Simulation summary

Within DFT (PBEsol), ordered Rb0.5K0.5C (space group Pnma, no. 62) is found to have a B_0 of 21 GPa. NaAlPb2O6 (space group R3) was studied in SevenNet-0 (machine-learned potential), where its B_0 equals 92 GPa. Nb2Cu3Al (space group P63/mmc, no. 194) was studied in PET-OMat-S (machine-learned potential), where its B_0 equals 162 GPa. Within MACE-MPA-0 (machine-learned potential), SrReO3 (space group C2/m, no. 12) is found to have a B_0 of 77 GPa. Rh5CoAl4 (space group P4/mmm, no. 123) was studied in r2SCAN meta-GGA, where its B_0 equals 210 GPa. NbV3O10 (space group Pm, no. 6) was studied in PET-OMAD-S+D3(BJ) (machine-learned potential), where its B_0 equals 103 GPa. Zr2TiSnO8 (space group C222, no. 21) was studied in rigid-ion Morse (force field), where its B_0 equals 188 GPa. ordered Hg0.75Zn0.125Cd0.125Te (space group P1, no. 1) was studied in PET-MAD-S 1.6+D3(BJ) (machine-learned potential), where its B_0 equals 42 GPa. Within SOGGA, Sr4SbAsBr2 (space group I-4m2, no. 119) is found to have a B_0 of 30 GPa. CaNbO3 (space group R3c, no. 161) was studied in DFT (PBEsol), where its B_0 equals 166 GPa. In6Ga2PtO8 (space group Fm-3m, no. 225) was studied in DFT (PBEsol), where its B_0 equals 138 GPa. Within DFT (PBEsol), KRb3CdP2 (space group R3m, no. 160) is found to have a B_0 of 16 GPa. BaCaCuO3 (space group C2/m, no. 12) was studied in DFT (PBEsol), where its B_0 equals 104 GPa. K4ICl3 (space group Pm-3m) was studied in r2SCAN meta-GGA, where its B_0 equals 16 GPa. ordered Ba1.5Ca0.5Mg (space group P4/mmm, no. 123) was studied in PET-OMat-S (machine-learned potential), where its B_0 equals 12 GPa. Within SevenNet-0 (machine-learned potential), ordered LaZn2In0.75Ga0.25 (space group Fmm2, no. 42) is found to have a B_0 of 54 GPa. BaGeP2 (space group I-42d, no. 122) was studied in DFT (PBEsol), where its B_0 equals 51 GPa. Within PET-OMAD-S (machine-learned potential), In2GaSb3 (space group C2/m, no. 12) is found to have a B_0 of 43 GPa. Within PET-OMat-S (machine-learned potential), CrMn2Ni (space group Fm-3m, no. 225) is found to have a B_0 of 137 GPa. Within r2SCAN meta-GGA, AuInTe4 (space group P-1) is found to have a B_0 of 29 GPa. TiAuZnAl (space group P2/m, no. 10) was studied in r2SCAN meta-GGA, where its B_0 equals 134 GPa. MgVN2 (space group R-3m, no. 166) was studied in DFT (PBEsol), where its B_0 equals 228 GPa. Within DFT (PBEsol), La5Ag4Cu (space group P4/mmm, no. 123) is found to have a B_0 of 58 GPa. SrPdAl3 (space group I4mm, no. 107) was studied in MACE-MPA-0 (machine-learned potential), where its B_0 equals 63 GPa. Er2RuAu3Sn2 (space group P-4m2, no. 115) was studied in PET-OMat-S (machine-learned potential), where its B_0 equals 80 GPa. In7N3P3As (space group Cm, no. 8) was studied in PET-MAD-S 1.6 (machine-learned potential), where its B_0 equals 86 GPa. AgCu9 (space group P4/m, no. 83) was studied in SevenNet-l3i5 (machine-learned potential), where its B_0 equals 139 GPa. Within PET-OMAD-S (machine-learned potential), Ga3AlPN2As (space group Pm) is found to have a B_0 of 111 GPa. Ga2Se5 (space group C2/m) was studied in HSE06+D3(BJ), where its B_0 equals 28 GPa. Within EAM (force field), Ag8Al3 (space group C2/m, no. 12) is found to have a B_0 of 99 GPa. ZrRh (space group Cmcm, no. 63) was studied in PET-OMAD-S (machine-learned potential), where its B_0 equals 165 GPa. Within PBEsol+D3(BJ), K2Rb2CdP2 (space group R3m, no. 160) is found to have a B_0 of 21 GPa.